Computed values

1. tetragonal Ag₂BeSe₄Sn [I4̄]: r²SCAN's harmonic phonons, and in part a learned potential's expansion of a structure that it relaxed and DFT didn't zero-point correction to E_g calculated with r2SCAN phonons -54 meV, band-gap shift ΔE_g at 300 K from the static-lattice value, using r2SCAN phonons -80 meV, band gap temperature coefficient near 300 K (r2SCAN phonons) -0.170 meV/K